[r2SCAN] Cr₂Ir₂CoNi (Pm), 1 + 1 superlattice: D_calc = 14.06 g/cm^3, mean distance to the closest neighbouring atom = 2.504 Å, lattice parameter along the a axis = 4.453 Å, lattice parameter b = 4.130 Å, c-axis length = 4.479 Å, β (conventional cell) = 119.7 °
[PBEsol] TlRbLi₂TeSe (Pm), 2 + 2 superlattice: D_calc = 5.181 g/cm^3, mean distance to the closest neighbouring atom = 2.860 Å, lattice parameter along the a axis = 7.720 Å, lattice parameter b = 4.605 Å, c-axis length = 9.202 Å, β (conventional cell) = 90.04 °
[PBEsol] MnCuCo4Sn2 (P4/mmm), 2 + 2 superlattice: D_calc = 9.636 g/cm^3, mean distance to the closest neighbouring atom = 2.555 Å, lattice parameter along the a axis = 3.917 Å, mean nearest-neighbour (NN) distance of manganese for a coordination number of 14 = 2.729 Å, mean nearest-neighbour (NN) distance of copper for a coordination number of 14 = 2.738 Å
[r2SCAN] CaLaTe₂ (P4/mmm): D_calc = 5.389 g/cm^3, mean distance to the closest neighbouring atom = 3.219 Å, lattice parameter along the a axis = 4.553 Å, c-axis length = 6.454 Å, mean nearest-neighbour (NN) distance of tellurium for a coordination number of 6 = 3.222 Å